LuSc₂Pt₄In [R3m]
functional: DFT-r2SCAN
net magnetization: 0.0 μB per atom

IrGe [P2₁3]
functional: DFT-r2SCAN
rigidity modulus: 41.1 GPa
Young's modulus (Y): 111 GPa